## trigonal Cu5FeSc2Ga3AlO13 (#156)
r²SCAN+U results
B_0: 169 GPa

## tetragonal V2OS2 (#139)
r²SCAN+D4 results
B_0: 54 GPa

## orthorhombic TiV2O6 (#43)
r²SCAN+U results
B_0: 174 GPa

## Fe4Ta2O9 (C2)
r²SCAN+U+rVV10 results
B_0: 174 GPa

## tetragonal Mn5PdPt4 (#83)
r²SCAN results
B_0: 173 GPa

## LuSAG (Lu3Sc2Al3O12)
r²SCAN results
B_0: 178 GPa

## orthorhombic MgSc2S4 (magnesium scandium sulfide) (#36)
r²SCAN results
B_0: 82 GPa

## CsMn4AsTe3 (Amm2)
r²SCAN+rVV10 results
B_0: 16 GPa